First-principles data

| Crystal | Space group | Functional | Theoretical least direct gap [eV] | Theoretical band gap with spin-orbit coupling [eV] |
|---|---|---|---|---|
| Ga4SiO8 | C2/m | DFT-HSE06 | 4.62 | 4.60 |